Computed values

When the (102) surface of Li3InP2 in P42/nmc is calculated with r²SCAN, the ionization energy is 3.81 eV.
When Sc2RhIr in Fm-3m, cubic is calculated with r²SCAN, the phonon-limited resistivity at 300 K is 4.6 μΩ cm.
We ran r²SCAN+rVV10 on DyHS in P-6m2, hexagonal (remark: 4f moments left out) and found that its net moment is 0.00 μB/atom.
When Pb2La2O7 in Fd-3m is calculated with r²SCAN, the density is 8.00 g/cm³ and the cohesive energy is 5.36 eV/atom.